{"formula": "formation of Al(N(CH₃)₂)2Cl* and Ti(CH₃)Cl₂* from Al(N(CH₃)₂)2* and Ti(CH₃)Cl₃* on the Al termination of γ-TiAl(110)", "xc": "harmonic transition-state theory on optB88-vdW//rev-vdW-DF2", "remark": "the same calculation in rev-vdW-DF2 missed its lab check on barriers; close to its periodic image, so may depend on the cell's size; a lower minimum lies just before the saddle", "log10 of the forward rate constant in s⁻¹ (200 °C, per site at unit coverages)": 7.6, "log10 of the forward rate constant in s⁻¹ (300 °C, per site at unit coverages)": 8.5, "log10 of the forward rate constant in s⁻¹ (400 °C, per site at unit coverages)": 9.2}